rhombohedral perovskite CsGeBr₃, under biaxial strain of -2% in the (0001) plane
functional: PBE
lowest zone-centre optic mode frequency (negative when imaginary): 20.65 1/cm

SnGe₄Te₅ (space group I4/mmm, #139)
functional: MACE-MPA-0 (machine-learned potential)
lowest zone-centre optic mode frequency (negative when imaginary): -74.37 1/cm

Zr₂Rh₄AlAs (space group R3̄m, #166)
functional: PET-OMAD-S (machine-learned potential)
lowest zone-centre optic mode frequency (negative when imaginary): -25.84 1/cm

RbKCl2 (space group P4/mmm)
functional: PBE
lowest zone-centre optic mode frequency (negative when imaginary): 50.04 1/cm
relative permittivity εr (electronic contribution, averaged over directions): 2.278
orientationally averaged refractive index in the long-wavelength limit: 1.509
Δn (ne − no): 0.000

NiGaAs (space group F4̄3m, #216)
functional: PBE
lowest zone-centre optic mode frequency (negative when imaginary): 161.2 1/cm

Hg₃STe₂ (space group P3m1, #156), +0.75% uniaxial deformation along [0001]
functional: Stillinger-Weber (force field)
lowest zone-centre optic mode frequency (negative when imaginary): 32.84 1/cm

Li6S2HI (space group C2)
functional: MACE-MPA-0 (machine-learned potential)
lowest zone-centre optic mode frequency (negative when imaginary): 28.92 1/cm

Pb₃ZrTi₂O₉ (space group Cmmm, #65)
functional: PBEsol
lowest zone-centre optic mode frequency (negative when imaginary): -184.6 1/cm

Ba₂ZrSnO₆ (space group P4/mmm, #123)
functional: rigid-ion Morse (force field)
lowest zone-centre optic mode frequency (negative when imaginary): 97.11 1/cm

Ni₃Ag₃Sn₂ (space group Pmm2, #25)
functional: MACE-MPA-0 (machine-learned potential)
lowest zone-centre optic mode frequency (negative when imaginary): 55.83 1/cm

VSe₂ (space group P3̄m1, #164)
functional: PBE+D3(BJ)
remark: not the ground state
lowest zone-centre optic mode frequency (negative when imaginary): 147.8 1/cm

WN (space group P6₃mc, #186), under biaxial strain of -1.2% in the (0001) plane
functional: PET-MAD-S 1.6 (machine-learned potential)
lowest zone-centre optic mode frequency (negative when imaginary): 84.88 1/cm

CSi₃O₈ (space group Cmmm, #65)
functional: MACE-MPA-0 (machine-learned potential)
lowest zone-centre optic mode frequency (negative when imaginary): -713.1 1/cm

Ba2YNbO6 (space group Fm-3m), +1% biaxial strain in the (111) plane, other dimensions held
functional: PBE
lowest zone-centre optic mode frequency (negative when imaginary): -82.27 1/cm

cubic CsO₄Cl, under biaxial strain of +3.6% in the (111) plane
functional: RPBE
lowest zone-centre optic mode frequency (negative when imaginary): -34.96 1/cm

TaNiSi (space group F4̄3m, #216), in the unit cell of VNiSi
functional: SevenNet-0 (machine-learned potential)
lowest zone-centre optic mode frequency (negative when imaginary): 263.9 1/cm

Sc₂InN₃ (space group Immm, #71), under biaxial strain of -2.4% in the (001) plane
functional: PBEsol
lowest zone-centre optic mode frequency (negative when imaginary): 135.1 1/cm
relative permittivity εr (electronic contribution, averaged over directions): 9.473
orientationally averaged refractive index in the long-wavelength limit: 3.078

NaPb (space group P4/mmm, #123)
functional: optB88-vdW
lowest zone-centre optic mode frequency (negative when imaginary): 111.2 1/cm

GeSn₂N₄ (space group P2₁/m, #11), shear strain of +3.6% between the [100] and [010] directions
functional: MACE-MPA-0 (machine-learned potential)
lowest zone-centre optic mode frequency (negative when imaginary): 68.44 1/cm

ZrSiC2 (space group R3m), +2.25% uniaxial strain along [0001]
functional: PBEsol
lowest zone-centre optic mode frequency (negative when imaginary): 128.5 1/cm

ScSbI₆, atomically thin sheet
functional: PBEsol
lowest zone-centre optic mode frequency (negative when imaginary): 31.60 1/cm

Ti₂GaAl (space group P4/mmm, #123), +2.25% biaxial (001) strain at constant perpendicular cell length
functional: MACE-MPA-0 (machine-learned potential)
lowest zone-centre optic mode frequency (negative when imaginary): 132.9 1/cm

MgH₂O₂, atomically thin sheet
functional: PBEsol+D3(BJ)
lowest zone-centre optic mode frequency (negative when imaginary): 278.7 1/cm

Ag₂GaAlS₄ (space group I4̄, #82), under biaxial strain of +2.4% in the (001) plane
functional: PBEsol
lowest zone-centre optic mode frequency (negative when imaginary): 34.69 1/cm

LiMgAuSn (space group F4̄3m, #216)
functional: PBEsol
lowest zone-centre optic mode frequency (negative when imaginary): 103.0 1/cm

rutile GeO2 (space group P42/mnm), -0.8% uniaxial strain along [100]
functional: PBEsol
lowest zone-centre optic mode frequency (negative when imaginary): 142.4 1/cm

ZrTiO₄ (space group I4̄m2, #119), -3% uniaxial deformation along [001]
functional: PBE
lowest zone-centre optic mode frequency (negative when imaginary): -190.6 1/cm

CaZrIr₆Si₄ (space group P6/mmm, #191)
functional: MACE-MPA-0 (machine-learned potential)
lowest zone-centre optic mode frequency (negative when imaginary): -107.2 1/cm

SbBN₂ (space group P6̄m2, #187)
functional: LDA
lowest zone-centre optic mode frequency (negative when imaginary): -434.8 1/cm

hcp Cu (space group P6₃/mmc, #194), under biaxial strain of +0.8% in the (0001) plane
functional: PBEsol
lowest zone-centre optic mode frequency (negative when imaginary): 115.3 1/cm

GeSnO₄ (space group P2₁/c, #14), +1.6% biaxial (001) strain at constant perpendicular cell length
functional: PET-MAD-S 1.6 (machine-learned potential)
lowest zone-centre optic mode frequency (negative when imaginary): 137.7 1/cm

NaBiHf₂O₆ (space group P4mm, #99)
functional: MACE-MPA-0 (machine-learned potential)
lowest zone-centre optic mode frequency (negative when imaginary): -31.85 1/cm